Relaxed structures from a DFT study of these cases:
- W on Ga's site with added H near the interface of amorphous SiO2 on β-Ga2O3(-201)
- W on Ga's site near the interface of amorphous SiO2 on β-Ga2O3(-201)

They can include metastable forms and reference structures, such as a clean host or a free molecule. Learned potentials proposed many of the starting structures, and made any amorphous part.

A periodic cell (Ga59O156Si33W, net moment 3 μB), relaxed in r2SCAN:
249
Lattice="10.5862 0 0 0.3246 10.5813 0 0 0 27.0751" pbc="T T T"
Ga 4.108 6.845 0.307
Ga 8.005 0.598 0.38
Ga 10.277 2.891 0.647
Ga 1.771 4.767 0.69
O 9.797 1.107 0.84
O 3.526 5.17 0.84
O 5.835 7.18 0.9
O 8.06 9.398 0.898
O 1.442 3.03 1.117
O 8.974 6.536 1.053
O 2.08 0.327 1.223
Ga 6.387 8.844 1.328
O 10.771 8.884 1.266
O 6.954 1.645 1.417
O 3.044 8.006 1.385
O 4.13 2.382 1.478
O 6.309 4.478 1.458
O 5.146 10.117 1.523
O 9.083 3.863 1.576
O 0.843 5.983 1.685
Ga 4.572 4.093 2.216
Ga 0.168 0.079 2.282
Ga 5.33 1.216 2.346
Ga 7.456 3.242 2.312
Ga 6.601 6.107 2.326
Ga 9.047 8.46 2.274
Ga 2.489 2.098 2.408
Ga 1.49 7.548 2.433
Ga 3.539 9.611 2.422
Ga 9.706 5.463 2.541
O 7.217 7.996 2.977
O 0.804 1.526 3.314
O 1.72 9.316 3.331
O 9.539 10.054 3.265
O 2.995 3.681 3.4
O 5.095 5.68 3.385
O 10.055 7.286 3.418
O 3.502 0.747 3.461
O 5.797 2.876 3.46
O 7.967 5.31 3.453
O 6.381 0.096 3.637
O 8.549 2.279 3.655
O 0.147 4.381 3.734
O 4.555 8.537 3.674
O 2.334 6.534 3.786
Ga 8.048 0.606 4.17
Ga 10.244 2.683 4.205
Ga 1.86 4.817 4.239
Ga 4.06 6.871 4.263
Ga 6.214 9.039 4.263
Ga 1.552 9.425 5.227
Ga 3.422 0.939 5.306
Ga 5.606 3.082 5.268
Ga 7.787 5.224 5.298
Ga 9.949 7.321 5.287
O 3.229 9.84 5.845
O 5.106 1.408 5.875
O 7.295 3.553 5.872
O 9.474 5.652 5.9
O 1.043 7.771 5.852
O 0.062 0.046 6
O 7.902 0.724 6.045
O 6.598 6.415 6.031
O 8.735 8.507 5.997
O 2.265 2.148 6.069
O 10.105 2.818 6.074
O 4.449 4.257 6.077
O 1.693 4.917 6.099
O 3.863 7.027 6.103
O 6.028 9.163 6.083
Ga 9.401 10.047 7.033
Ga 6.109 0.362 7.113
Ga 0.712 1.563 7.081
Ga 8.314 2.461 7.077
Ga 2.908 3.667 7.117
Ga 10.521 4.545 7.107
Ga 5.067 5.785 7.105
Ga 2.099 6.665 7.078
Ga 7.212 7.923 7.116
Ga 4.248 8.799 7.107
O 9.517 1.227 8.08
O 3.291 5.411 8.114
O 0.553 6.081 8.126
O 5.455 7.543 8.084
O 2.703 8.196 8.108
O 7.636 9.695 8.063
O 4.876 10.348 8.122
O 6.792 1.871 8.184
O 1.118 3.316 8.15
O 8.966 3.948 8.178
O 10.433 8.96 8.234
O 1.721 0.49 8.313
O 6.104 4.709 8.333
O 8.251 6.816 8.335
O 3.93 2.604 8.371
Ga 9.96 7.289 8.814
Ga 7.781 5.131 8.929
Ga 1.536 9.394 8.851
Ga 3.394 0.938 8.98
Ga 5.601 3.049 8.983
Ga 9.365 1.357 9.925
Ga 5.24 7.713 9.935
Ga 7.415 9.921 9.924
Ga 0.967 3.437 10.025
Ga 3.144 5.535 9.967
O 6.926 8.228 10.382
O 9.163 10.264 10.379
O 4.834 5.995 10.466
O 0.427 1.788 10.58
O 2.64 3.893 10.61
O 9.905 7.369 10.676
O 4.157 8.948 10.676
O 1.349 9.454 10.686
O 5.965 0.43 10.834
O 3.152 1.154 10.793
O 5.545 3.211 10.844
O 7.608 5.056 10.814
O 2.048 6.781 10.754
O 10.359 4.59 10.911
O 8.324 2.261 11.281
W 8.002 7.009 11.599
Ga 10.263 9.211 11.579
Ga 0.536 6.172 11.688
Ga 5.698 4.888 11.789
Ga 2.696 8.376 11.757
Ga 1.508 0.709 11.905
Ga 6.409 1.861 12.049
Ga 3.553 2.792 12.005
Ga 8.806 4.064 11.991
Ga 4.669 10.455 11.966
O 8.701 8.729 12.47
O 10.409 0.168 12.647
O 6.329 6.392 12.677
O 2.945 10.005 12.708
O 4.74 1.573 12.83
O 0.715 7.845 12.827
Ga 9.122 1.369 12.946
O 1.939 2.305 12.93
O 4.184 4.405 12.854
O 1.427 5.142 13.018
O 9.02 5.826 12.998
O 3.648 7.277 13.005
O 6.951 3.61 13.196
O 5.705 9.35 13.175
O 7.472 0.739 13.384
O 9.701 3.056 13.37
Ga 3.095 5.679 13.608
Ga 7.477 9.503 13.555
Ga 0.851 3.523 13.748
Ga 5.377 7.619 13.726
Si 8.404 6.526 14.426
O 7.381 7.818 14.515
Si 0.551 7.865 14.457
Si 6.959 3.826 14.843
O 0.855 9.364 14.942
O 9.767 7.203 15.032
O 1.658 6.847 15.067
O 7.756 5.224 15.175
O 4.811 7.221 15.405
O 5.472 3.93 15.518
O 0.727 4.179 15.457
O 9.229 0.354 15.626
O 7.644 2.529 15.553
O 3.131 5.137 15.661
Si 1.494 5.484 15.959
Si 0.464 10.412 16.099
O 1.111 1.124 16.302
Si 8.082 1.235 16.403
O 3.195 2.766 16.43
Si 4.151 4.062 16.416
Si 4.827 8.015 16.767
O 3.883 9.36 16.844
O 6.824 0.33 16.894
O 6.355 8.46 17.156
Si 2.079 1.986 17.305
O 0.938 5.93 17.383
O 0.497 9.517 17.435
O 8.883 1.677 17.728
O 4.448 4.542 17.942
O 4.214 7.118 17.99
Si 6.724 9.776 18.009
O 2.98 1.037 18.229
O 8.08 4.118 18.171
O 1.255 2.936 18.334
Si 3.784 10.095 18.298
O 9.111 6.414 18.681
Si 4.841 5.883 18.805
O 6.444 6.098 18.786
Si 10.732 6.259 18.758
O 5.337 10.119 18.836
Si 8.417 2.702 18.866
Si 0.978 9.185 18.944
O 7.973 9.517 19.02
Si 7.874 5.445 19.081
O 2.567 9.412 19.151
O 0.718 7.643 19.315
O 7.038 2.188 19.557
Si 0.58 3.432 19.734
O 0.493 5.045 19.747
O 10.54 10.091 19.832
O 9.676 2.812 19.87
O 4.284 5.88 20.324
Si 8.991 9.791 20.262
O 7.873 4.966 20.628
O 8.102 0.454 21.103
Si 6.929 1.546 21.053
O 1.371 3.05 21.067
O 5.487 0.859 21.292
O 9.084 8.552 21.306
O 3.304 10.278 21.718
Si 4.376 5.582 21.933
Si 7.285 4.347 22.011
O 3.535 2.3 22.139
O 7.314 2.728 22.081
Si 4.122 0.815 22.159
O 5.72 4.714 22.163
Si 2.325 3.332 22.334
O 3.013 4.794 22.339
O 0.872 8.788 22.531
Si 9.81 8.659 22.76
Si 2.152 9.774 22.813
O 4.505 6.872 22.909
O 8.258 4.922 23.156
O 1.179 0.584 23.289
O 9.271 10.013 23.491
O 9.306 7.35 23.574
O 4.515 0.532 23.701
O 1.477 3.089 23.721
O 3.051 9.185 24.016
Si 8.26 6.218 24.126
O 6.721 6.631 24.253
Si 0.928 1.714 24.393
Si 5.213 7.184 24.369
O 5.528 8.769 24.611
Si 4.393 9.889 24.638
O 9.935 1.6 24.75
Si 8.998 0.244 24.889
O 8.716 5.788 25.599
O 4.274 6.695 25.576
O 7.681 0.726 25.66
O 1.687 1.411 25.808
O 9.926 9.691 25.902
O 4.086 10.441 26.13
O 0.23 7.221 26.3
O 1.802 9.364 26.329
Si 2.264 0.153 26.669
O 10.717 4.628 26.707
Si 0.369 8.771 26.689
Si 9.787 6.031 26.762

A periodic cell (Ga59O156Si33W, charge +2, net moment 1 μB), relaxed in r2SCAN:
249
Lattice="10.5862 0 0 0.3246 10.5813 0 0 0 27.0751" pbc="T T T"
Ga 4.09 6.826 0.295
Ga 7.989 0.598 0.364
Ga 10.257 2.895 0.631
Ga 1.752 4.765 0.69
O 9.772 1.115 0.851
O 3.501 5.169 0.877
O 5.81 7.171 0.907
O 8.046 9.4 0.899
O 8.969 6.545 1.062
O 2.061 0.337 1.233
O 1.408 3.041 1.156
Ga 6.37 8.839 1.287
O 10.759 8.889 1.271
O 6.944 1.636 1.428
O 3.032 7.995 1.391
O 4.105 2.387 1.491
O 6.288 4.483 1.475
O 5.133 10.111 1.527
O 9.074 3.854 1.6
O 0.835 5.965 1.722
Ga 4.548 4.095 2.223
Ga 0.141 0.086 2.275
Ga 5.311 1.216 2.331
Ga 7.437 3.239 2.302
Ga 6.575 6.114 2.337
Ga 9.029 8.455 2.264
Ga 2.464 2.099 2.417
Ga 1.472 7.55 2.422
Ga 3.513 9.612 2.4
Ga 9.689 5.46 2.536
O 7.189 8.003 2.978
O 0.779 1.517 3.345
O 1.698 9.314 3.334
O 9.518 10.052 3.274
O 2.977 3.674 3.44
O 5.078 5.68 3.415
O 10.032 7.287 3.43
O 3.476 0.744 3.465
O 5.777 2.878 3.464
O 7.952 5.323 3.464
O 6.338 0.121 3.666
O 8.505 2.295 3.695
O 4.505 8.558 3.701
O 10.689 4.4 3.785
O 2.292 6.557 3.827
Ga 8.021 0.605 4.156
Ga 10.214 2.688 4.196
Ga 1.829 4.827 4.231
Ga 6.178 9.049 4.235
Ga 4.029 6.881 4.255
Ga 1.536 9.415 5.207
Ga 3.397 0.942 5.292
Ga 5.583 3.078 5.256
Ga 7.773 5.209 5.29
Ga 9.937 7.306 5.282
O 5.065 1.422 5.909
O 7.256 3.56 5.917
O 1.009 7.786 5.906
O 3.19 9.857 5.882
O 0.052 0.021 6.034
O 9.436 5.662 5.958
O 6.587 6.4 6.045
O 8.731 8.495 6.016
O 7.875 0.701 6.058
O 2.244 2.145 6.094
O 10.071 2.817 6.093
O 4.438 4.247 6.106
O 1.661 4.928 6.12
O 3.85 7.034 6.117
O 6.01 9.16 6.08
Ga 9.391 10.027 7.017
Ga 6.09 0.346 7.089
Ga 0.686 1.56 7.064
Ga 8.296 2.449 7.066
Ga 2.879 3.673 7.102
Ga 10.495 4.547 7.121
Ga 5.051 5.786 7.081
Ga 2.074 6.667 7.083
Ga 7.204 7.912 7.074
Ga 4.232 8.802 7.091
O 9.491 1.211 8.082
O 3.264 5.418 8.121
O 5.459 7.551 8.095
O 2.704 8.188 8.143
O 7.6 9.656 8.084
O 4.86 10.342 8.145
O 6.78 1.842 8.198
O 1.084 3.32 8.168
O 8.937 3.933 8.241
O 0.528 6.079 8.195
O 1.673 0.509 8.347
O 10.377 8.955 8.306
O 3.89 2.632 8.4
O 6.077 4.747 8.372
O 8.21 6.845 8.367
Ga 1.508 9.391 8.805
Ga 3.364 0.95 8.946
Ga 5.592 3.055 8.908
Ga 7.765 5.16 8.922
Ga 9.914 7.274 8.86
Ga 9.336 1.365 9.901
Ga 3.08 5.529 9.949
Ga 5.233 7.664 9.904
Ga 7.414 9.865 9.9
Ga 0.92 3.441 10.02
O 9.131 10.279 10.413
O 4.769 5.984 10.489
O 6.979 8.103 10.489
O 0.375 1.803 10.622
O 2.588 3.899 10.641
O 4.225 8.9 10.737
O 1.334 9.427 10.669
O 3.133 1.147 10.786
O 5.631 3.217 10.789
O 1.988 6.792 10.754
O 9.707 7.331 10.78
O 5.981 0.324 10.88
O 10.312 4.606 10.934
O 7.625 5.294 10.87
O 8.291 2.294 11.267
Ga 10.271 9.224 11.556
Ga 5.651 4.846 11.748
Ga 0.506 6.174 11.7
Ga 2.68 8.377 11.705
Ga 1.482 0.714 11.9
W 7.86 7.132 11.932
Ga 4.633 10.482 11.935
Ga 6.405 1.853 11.953
Ga 3.491 2.794 12.017
Ga 8.76 4.077 11.959
O 8.631 8.827 12.428
O 10.384 0.161 12.649
O 6.207 6.47 12.582
O 2.926 9.995 12.683
O 4.749 1.604 12.777
O 4.17 4.405 12.841
Ga 9.141 1.41 12.944
O 0.607 7.849 12.856
O 1.91 2.292 12.958
O 1.396 5.138 13.015
O 3.558 7.269 13.012
O 8.974 5.92 13.07
O 6.978 3.759 13.184
O 5.663 9.401 13.254
O 7.465 0.823 13.363
O 9.676 3.107 13.355
Ga 3.059 5.647 13.636
Ga 7.415 9.646 13.567
Ga 5.198 7.704 13.724
Ga 0.833 3.526 13.774
O 7.472 7.707 14.163
Si 0.57 7.904 14.498
Si 8.504 6.49 14.592
Si 6.971 3.848 14.857
O 0.895 9.4 14.941
O 1.655 6.846 15.054
O 9.783 7.273 15.17
O 7.802 5.224 15.279
O 4.904 7.192 15.404
O 7.654 2.535 15.51
O 5.481 3.969 15.492
O 0.708 4.216 15.46
O 9.263 0.392 15.584
O 3.139 5.156 15.639
Si 1.504 5.497 15.986
Si 0.49 10.446 16.111
O 1.144 1.147 16.306
Si 8.117 1.26 16.393
O 3.204 2.8 16.403
Si 4.169 4.085 16.419
O 6.87 0.328 16.849
Si 4.896 8.017 16.767
O 3.943 9.351 16.797
O 6.444 8.466 17.069
Si 2.126 1.997 17.313
O 0.972 5.95 17.402
O 0.495 9.531 17.427
O 8.923 1.709 17.7
O 4.47 4.572 17.93
O 4.28 7.136 17.984
Si 6.789 9.769 17.979
O 3.078 1.046 18.176
O 8.117 4.129 18.171
O 1.309 2.936 18.346
Si 3.834 10.092 18.261
O 9.148 6.417 18.697
Si 4.88 5.897 18.825
O 6.482 6.104 18.784
Si 10.767 6.269 18.795
O 5.391 10.073 18.79
Si 8.454 2.712 18.869
Si 0.999 9.206 18.942
O 8.036 9.512 18.977
Si 7.909 5.445 19.102
O 2.595 9.437 19.095
O 0.757 7.662 19.318
O 7.071 2.179 19.529
Si 0.625 3.428 19.753
O 0.541 5.043 19.759
O 10.566 10.112 19.828
O 9.718 2.809 19.862
O 4.303 5.899 20.327
Si 9.017 9.792 20.26
O 7.897 4.955 20.636
Si 6.921 1.545 21.032
O 8.082 0.438 21.086
O 1.421 3.027 21.07
O 5.459 0.889 21.234
O 9.113 8.548 21.29
O 3.292 10.295 21.722
Si 4.383 5.591 21.945
Si 7.29 4.34 22.021
O 7.312 2.721 22.061
Si 4.134 0.808 22.167
O 3.548 2.293 22.242
O 5.729 4.722 22.154
O 3.021 4.796 22.334
Si 2.338 3.332 22.366
O 0.877 8.797 22.541
Si 9.816 8.655 22.76
Si 2.155 9.784 22.83
O 4.504 6.88 22.923
O 8.259 4.91 23.169
O 1.186 0.588 23.328
O 9.26 10.006 23.485
O 9.304 7.345 23.565
O 4.606 0.453 23.669
O 1.447 3.109 23.728
O 3.064 9.188 24.023
Si 8.255 6.218 24.122
O 6.716 6.632 24.245
Si 0.897 1.735 24.403
Si 5.202 7.159 24.396
O 9.901 1.61 24.738
O 5.499 8.729 24.74
Si 4.402 9.884 24.656
Si 8.979 0.244 24.878
O 8.703 5.805 25.605
O 4.258 6.612 25.578
O 7.658 0.716 25.653
O 1.625 1.452 25.844
O 9.918 9.702 25.904
O 4.062 10.515 26.114
O 0.233 7.227 26.318
O 1.799 9.382 26.339
Si 2.24 0.188 26.666
O 10.699 4.633 26.719
Si 0.365 8.784 26.687
Si 9.775 6.045 26.759

A periodic cell (Ga59O156Si33W, charge +3), relaxed in r2SCAN:
249
Lattice="10.5862 0 0 0.3246 10.5813 0 0 0 27.0751" pbc="T T T"
Ga 4.101 6.798 0.288
Ga 8.001 0.58 0.355
Ga 10.274 2.878 0.609
Ga 1.767 4.747 0.676
O 9.781 1.101 0.846
O 3.514 5.149 0.892
O 5.819 7.148 0.899
O 8.062 9.381 0.889
O 8.992 6.534 1.058
O 2.068 0.336 1.223
O 1.414 3.034 1.169
Ga 6.383 8.819 1.245
O 10.776 8.877 1.261
O 6.964 1.616 1.429
O 3.041 7.975 1.379
O 4.122 2.371 1.485
O 6.305 4.468 1.472
O 5.147 10.09 1.506
O 9.097 3.833 1.595
O 0.855 5.939 1.723
Ga 4.567 4.075 2.219
Ga 9.043 8.432 2.246
Ga 0.153 0.07 2.261
Ga 5.325 1.196 2.313
Ga 7.456 3.223 2.29
Ga 6.589 6.101 2.33
Ga 2.479 2.079 2.406
Ga 1.482 7.533 2.409
Ga 3.522 9.594 2.371
Ga 9.712 5.435 2.522
O 7.201 7.982 2.964
O 0.798 1.489 3.346
O 1.711 9.293 3.326
O 9.53 10.031 3.266
O 3.001 3.643 3.45
O 5.099 5.662 3.421
O 10.053 7.27 3.418
O 3.492 0.721 3.45
O 5.798 2.864 3.459
O 7.975 5.308 3.454
O 6.344 0.113 3.665
O 8.518 2.287 3.702
O 4.505 8.547 3.691
O 10.698 4.385 3.801
O 2.296 6.542 3.828
Ga 8.034 0.59 4.132
Ga 10.236 2.662 4.183
Ga 1.848 4.804 4.214
Ga 4.035 6.866 4.231
Ga 6.184 9.033 4.198
Ga 5.61 3.059 5.247
Ga 1.552 9.39 5.194
Ga 3.41 0.923 5.271
Ga 7.805 5.175 5.268
Ga 9.964 7.281 5.261
O 5.074 1.408 5.903
O 7.277 3.542 5.937
O 1.026 7.765 5.919
O 3.201 9.842 5.879
O 9.457 5.646 5.968
O 8.765 8.475 6.008
O 0.404 10.578 6.041
O 7.895 0.684 6.051
O 2.272 2.11 6.114
O 10.105 2.773 6.091
O 4.463 4.218 6.113
O 1.698 4.894 6.117
O 6.621 6.359 6.055
O 3.864 7.012 6.106
O 6.023 9.135 6.055
Ga 7.221 7.903 7.025
Ga 9.419 10.012 7.003
Ga 6.103 0.336 7.06
Ga 0.713 1.521 7.078
Ga 8.329 2.4 7.059
Ga 2.914 3.636 7.104
Ga 10.548 4.499 7.078
Ga 5.065 5.763 7.058
Ga 2.107 6.64 7.072
Ga 4.244 8.786 7.065
O 7.616 9.636 8.048
O 9.501 1.17 8.118
O 3.297 5.396 8.137
O 5.467 7.526 8.076
O 4.889 10.312 8.142
O 6.79 1.821 8.204
O 1.115 3.285 8.179
O 8.996 3.896 8.2
O 0.57 6.028 8.189
O 2.73 8.162 8.159
O 8.229 6.853 8.341
O 10.398 8.947 8.312
O 1.7 0.479 8.371
O 3.915 2.614 8.429
O 6.081 4.74 8.386
Ga 7.804 5.128 8.736
Ga 9.96 7.247 8.763
Ga 1.53 9.366 8.83
Ga 5.618 3.043 8.937
Ga 3.396 0.922 8.95
Ga 7.388 9.893 9.83
Ga 5.129 7.652 9.851
Ga 9.313 1.313 9.956
Ga 0.936 3.382 10.023
Ga 3.101 5.488 9.962
O 6.946 8.074 10.402
O 4.787 5.974 10.549
O 9.089 10.21 10.454
O 0.366 1.76 10.639
O 2.585 3.879 10.676
O 7.799 5.315 10.739
O 9.721 7.242 10.711
O 4.182 8.901 10.71
O 1.291 9.395 10.695
O 5.942 0.306 10.818
O 3.133 1.135 10.798
O 5.612 3.261 10.825
O 2.005 6.76 10.772
O 10.33 4.524 11.026
O 8.17 2.328 11.1
W 7.896 7.005 11.599
Ga 10.225 9.213 11.61
Ga 0.53 6.13 11.704
Ga 2.668 8.368 11.72
Ga 1.451 0.701 11.906
Ga 6.452 1.794 11.877
Ga 8.786 3.869 11.946
Ga 5.594 4.84 11.868
Ga 4.611 10.483 11.928
Ga 3.506 2.771 12.033
O 8.508 8.62 12.407
O 6.334 6.589 12.545
O 10.356 0.127 12.687
O 2.907 9.989 12.688
O 4.805 1.601 12.759
O 0.572 7.857 12.844
O 4.136 4.403 12.922
O 1.916 2.272 12.973
O 1.393 5.141 13.046
O 3.604 7.259 13.007
O 8.85 6.107 13.057
O 7.004 3.871 13.15
O 5.633 9.402 13.18
O 7.495 0.712 13.343
O 9.678 2.991 13.396
Ga 9.232 1.217 13.565
Ga 7.373 9.556 13.621
Ga 3.039 5.687 13.699
Ga 0.841 3.517 13.777
Ga 5.206 7.756 13.799
Si 0.535 7.93 14.493
Si 8.381 6.677 14.593
O 7.313 7.914 14.562
Si 6.971 3.954 14.841
O 1.608 6.856 15.042
O 0.877 9.43 14.951
O 9.733 7.368 15.142
O 7.778 5.328 15.252
O 4.778 7.236 15.448
O 9.323 0.58 15.485
O 7.634 2.59 15.452
O 5.481 4.055 15.475
O 0.697 4.205 15.463
O 3.102 5.19 15.667
Si 1.456 5.508 15.994
Si 0.547 10.507 16.11
O 1.188 1.204 16.276
Si 8.088 1.347 16.393
O 3.248 2.827 16.386
Si 4.173 4.14 16.424
O 6.913 0.33 16.817
Si 4.826 8.057 16.818
O 3.885 9.401 16.839
O 6.37 8.502 17.119
Si 2.149 2.07 17.309
O 0.894 5.987 17.384
O 0.436 9.65 17.441
O 8.937 1.78 17.663
O 4.466 4.612 17.934
O 4.224 7.172 18.036
Si 6.766 9.805 17.99
O 3.06 1.119 18.205
O 8.099 4.167 18.176
O 1.316 3.027 18.309
Si 3.808 10.164 18.294
O 9.114 6.457 18.724
O 6.454 6.143 18.797
Si 10.732 6.318 18.8
O 5.377 10.168 18.788
Si 8.47 2.757 18.874
Si 4.853 5.931 18.857
Si 0.958 9.281 18.959
O 8.013 9.543 18.98
Si 7.878 5.48 19.118
O 2.55 9.523 19.111
O 0.727 7.726 19.275
O 7.104 2.173 19.513
Si 0.65 3.488 19.744
O 9.748 2.848 19.843
O 0.545 5.103 19.762
O 10.516 10.165 19.848
Si 8.975 9.804 20.284
O 4.282 5.905 20.356
O 7.868 4.967 20.641
Si 6.892 1.567 21.025
O 1.471 3.064 21.037
O 8.006 0.418 21.125
O 5.399 0.979 21.185
O 9.108 8.542 21.283
O 3.269 10.333 21.716
O 7.303 2.736 22.05
Si 7.271 4.353 22.033
Si 4.369 5.604 21.978
Si 4.122 0.828 22.174
O 5.711 4.728 22.177
O 3.516 2.297 22.357
Si 2.317 3.353 22.392
O 3.006 4.814 22.373
O 0.877 8.808 22.524
Si 9.82 8.648 22.753
Si 2.147 9.801 22.829
O 4.508 6.9 22.942
O 8.25 4.913 23.173
O 1.168 0.592 23.349
O 9.252 9.992 23.477
O 4.678 0.388 23.622
O 9.325 7.333 23.556
O 1.368 3.131 23.713
O 3.071 9.2 24.008
Si 8.262 6.224 24.123
O 6.731 6.666 24.245
Si 0.85 1.751 24.401
Si 5.205 7.153 24.421
O 9.855 1.609 24.729
Si 4.407 9.891 24.653
O 5.466 8.712 24.838
Si 8.961 0.227 24.87
O 8.713 5.806 25.603
O 4.267 6.547 25.579
O 7.637 0.677 25.652
O 1.566 1.484 25.856
O 9.926 9.694 25.893
O 3.719 0.013 26.072
O 0.257 7.22 26.313
O 1.811 9.395 26.327
Si 2.226 0.217 26.647
O 10.715 4.623 26.709
Si 9.794 6.038 26.748
Si 0.381 8.78 26.672
